B3LYP-D4/C-PCM predicts that the third transition state in the aqueous cleavage of the Si-O bond of Si(OH)3-OAs(OH)2 (a cluster model of arsenic-doped oxide) by HF with H3PO4 (3 further explicit waters, etchant at 1 mol/L, its parts already together, associative path; at this point: Si-O breaks) has an internuclear distance of the scissile Si–O bond to the leaving group of 2.125 Å and a magnitude of the imaginary wavenumber of 97 cm-1.
B3LYP-D4/C-PCM gives the third transition state in the aqueous cleavage of the Si-O bond of SiF3-OTi(OH)3 (a cluster model of a silicate of Ti) by water (helped by H3PO4) (3 further explicit waters, etchant at 1 mol/L, associative path; at this point: Si-O forms) an internuclear distance of the scissile Si–O bond to the leaving group of 1.713 Å, a magnitude of the imaginary wavenumber of 63 cm-1, a forming Si–O bond distance of 3.062 Å and a ∠(forming bond, bond to LG) of 77 °.
B3LYP-D4/C-PCM predicts that the first transition state in the aqueous cleavage of the Si-O bond of Si(CH2CH2CF3)(OH)2-OSiH3 (a cluster model of a low-k film or a silane's monolayer) by HF (3 further explicit waters, etchant at 1 mol/L, associative path; at this point: Si-F forms and H transfer) has an internuclear distance of the scissile Si–O bond to the leaving group of 1.688 Å, a magnitude of the imaginary wavenumber of 154 cm-1, a forming Si–F bond distance of 2.168 Å and a ∠(forming bond, bond to LG) of 175 °.
B3LYP-D4/C-PCM gives the first transition state in aqueous cleavage of the Si-O bond of Si(CH3)(OH)2-OSiH3 (cluster model of a low-k organosilicate) by HF2⁻ (no further explicit waters, etchant at 1 mol/L, associative path; at this point: Si-F forms) an internuclear distance of the scissile Si–O bond to the leaving group of 1.707 Å, a magnitude of the imaginary wavenumber of 111 cm-1, a forming Si–F bond distance of 2.121 Å and a ∠(forming bond, bond to LG) of 175 °.
B3LYP-D4/C-PCM predicts that TS1 (Si(OSiH3)F2-OSiH3 + H3PO4, Si–O cleavage, SiO2 cluster model, aq.) (no further explicit waters, etchant at 1 mol/L, associative path; at this point: Si-O forms) has an internuclear distance of the scissile Si–O bond to the leaving group of 1.640 Å, a magnitude of the imaginary wavenumber of 114 cm-1, a forming Si–O bond distance of 2.236 Å and a ∠(forming bond, bond to LG) of 85 °.
B3LYP-D4/C-PCM predicts that the intermediate in the aqueous cleavage of the Si-O bond of Si(OH)3-OSi(CH3)3 (a cluster model of a silylated oxide or low-k film) by HF2⁻ (3 further explicit waters, etchant at 1 mol/L, associative path; at this point: adduct) has an internuclear distance of the scissile Si–O bond to the leaving group of 1.864 Å, a Si–F distance to the incoming group of 1.713 Å and a ∠(new bond, bond to LG) of 179 °.
B3LYP-D4/C-PCM gives the fourth transition state in the aqueous cleavage of the Si-O bond of Si(NH2)2(OH)-OSiH3 (a cluster model of silicon oxynitride) by H2F3⁻ (3 further explicit waters, etchant at 1 mol/L, associative path; at this point: Si-O breaks) an internuclear distance of the scissile Si–O bond to the leaving group of 2.842 Å and a magnitude of the imaginary wavenumber of 112 cm-1.
B3LYP-D4/C-PCM predicts that the third transition state in the aqueous cleavage of the Si-O bond of Si(OH)3-OSn(OH)3 (a cluster model of a silicate of Sn) by HF (3 further explicit waters, etchant at 1 mol/L, associative path; at this point: Si-O breaks) has an internuclear distance of the scissile Si–O bond to the leaving group of 2.284 Å and a magnitude of the imaginary wavenumber of 139 cm-1.
B3LYP-D4/C-PCM gives the second intermediate in the aqueous cleavage of the Si-O bond of Si(OH)F2-OH by F⁻ with NH4⁺ (3 further explicit waters, etchant at 1 mol/L, its parts already together, associative path; at this point: adduct) an internuclear distance of the scissile Si–O bond to the leaving group of 1.876 Å.
B3LYP-D4/C-PCM predicts that the first transition state in the aqueous cleavage of the Si-O bond of Si(CH3)(OH)2-OSiH3 (a cluster model of a low-k organosilicate) by water (4 further explicit waters, in pure water, associative path; at this point: Si-O forms and 2 H transfers) has an internuclear distance of the scissile Si–O bond to the leaving group of 1.781 Å, a magnitude of the imaginary wavenumber of 643 cm-1, a forming Si–O bond distance of 1.831 Å and a ∠(forming bond, bond to LG) of 171 °.
B3LYP-D4/C-PCM gives the second intermediate species formed as HF splits the silicon–oxygen bond of Si(OH)2F-OSi(OH)3 (a cluster mimicking SiO2) in aqueous solution (1 further explicit water, etchant at 1 mol/L, associative path; at this point: adduct) an internuclear distance of the scissile Si–O bond to the leaving group of 1.637 Å.
B3LYP-D4/C-PCM predicts that the transition state in the aqueous cleavage of the Si-O bond of Si(CH3)2-O in the ring Si(CH3)2O(SiH2O)2 (a cluster model of a low-k organosilicate) by H3PO4 (3 further explicit waters, etchant at 1 mol/L, direct path with no adduct; at this point: Si-O forms, Si-O breaks and 3 H transfers) has an internuclear distance of the scissile Si–O bond to the leaving group of 1.879 Å, a magnitude of the imaginary wavenumber of 270 cm-1, a forming Si–O bond distance of 1.957 Å and a ∠(forming bond, bond to LG) of 172 °.